Calculated properties

| Crystal | System | Theory | Remark | Harmonic vibrational frequency of the guest's highest mode with the glass atoms frozen [1/cm] | ω_harm of the guest (2nd highest mode, fixed host) [1/cm] |
|---|---|---|---|---|---|
| low-density amorphous SiO2 network | one He atom, energetically preferred site in one glass model, centered 3.09 Å from the nearest atom of the unperturbed network, closest approach He–O at 3.10 Å, guest at rest | r2SCAN+rVV10 | the glass is a bond-switching model | 90 | 70 |